First-principles data

DFT-PBEsol gives a (001) slab of MnTiSc2Si2 (No. 115) (7.0-Å-thick slab) a mean nearest-neighbor separation of 2.596 Å, a vertical distance between the film's topmost and bottommost nuclei of 4.703 Å and a smallest interatomic separation of 2.542 Å.
DFT-r2SCAN gives a neutral lead vacancy (next to 3 S and 3 Se) in Pb2MgS2Se (No. 156) (24-atom supercell, referenced to the pure elements) an E_form of 2.58 eV.
DFT-r2SCAN gives Li3FrS2 (No. 164) a formation energy from the elements of -1.16 eV atom⁻¹.
DFT-r2SCAN predicts that the (100) surface of BaCa3Pd (I4mm) (5.7 Å film) has an electron affinity of 2.38 eV.
DFT-HSE06 gives a neutral O vacancy (site 2 of 3) in BaLaTi2O6 (P4/mmm) (30-atom cell) a DOS within ~0.4 eV of E_F of 0.271 states/eV per atom.
TASK predicts that AlCaSiN3 (No. 4) has an orientationally averaged effective hole mass (harmonic average) of 1.700 mₑ.
SG4 predicts that a (110) slab of AuRuLa4 (No. 15) (13.9-Å-thick slab) has a DOS within ~0.2 eV of E_F of 1.087 states/eV per atom.
vdW-DF-cx gives a (110) slab of ZnCuNiRh (No. 216) (8.2-Å-thick slab) (remark: doubtful: it includes the strain energy of another functional's geometry) a surface energy of 2.24 J m-2.
DFT-r2SCAN predicts that a neutral aluminum vacancy (site 5 of 8) in Al8PAs3Sb4 (No. 6) (32-atom host supercell) has a mean outward relaxation of the nearest neighbours around the defect of -0.141 Å and a largest atomic shift in the host crystal of 0.318 Å.
DFT-r2SCAN gives a neutral platinum vacancy in Pd2PtMn (No. 123) (32-atom supercell, referenced to the pure elements) (remark: doubtful: it includes the strain energy of another functional's geometry) an E_form of 1.47 eV.
DFT (LDA) predicts that a (110) slab of Al2Ga2InN5 (No. 107) (4.3-Å-thick slab) has a calculated lowest direct bandgap of 1.058 eV.
DFT-r2SCAN gives a neutral zirconium antisite on the indium site (site 1 of 2) in InZr3 (No. 194) (32-atom host supercell) (remark: doubtful: the average over energy may be far from the value at the Fermi level itself, and can even change the other way) a DOS within ~0.4 eV of E_F of 0.950 states/eV per atom.